DFT results

Calculations on the NV defect (q = −1) in 3C-SiC with one C atom in a back position and strain components of −0.8%, −0.8% and 0% with PBE spin-spin tensor yield a zero-field splitting parameter D of 2108 MHz and a rhombic fine-structure parameter E of 448 MHz.